Computed values

| Compound | Symmetry | Case | Functional | Remark | Result |
|---|---|---|---|---|---|
| hafnium vanadium oxide HfVO₄ | P2₁/c, no. 14 | - | r²SCAN+U | the magnetic order is undecided | net magnetization 0.2 μB per atom |
| alpha-Ga4GeO8 | C2/m | temperature: 300 | hybrid DFT (HSE06) | - | κL along the highest-κL direction (BTE, HSE06, 300 K) 22.15 W m-1 K-1; average isotopically pure lattice thermal conductivity at room temperature (BTE, HSE06) 15.09 W m-1 K-1; four-phonon scattering rate normalized to the total rate for heat-carrying phonons at room temperature (BTE at the HSE06 level) 4.5 %; phonon mean-free-path at a normalised accumulated thermal conductivity of 0.5 at room temperature (Peierls–Boltzmann equation, HSE06) 56.8 nm; BTE-calculated a-axis lattice thermal conductivity κL at room temperature at the HSE06 level 9.33 W m-1 K-1; bb component of the lattice thermal conductivity tensor at room temperature (BTE with HSE06 force constants) 22.15 W m-1 K-1 |
| Rh2In3 | P-3m1 | no spin | DFT (r2SCAN) | - | volumetric mass density 9.52 g/cm^3; energy of cohesion 4.06 eV per atom; DOS(EF) 0.637 per eV per atom |
| Pt2Ga2Al | P-3m1 | - | DFT (r2SCAN) | - | net magnetization 0.0 μB per atom |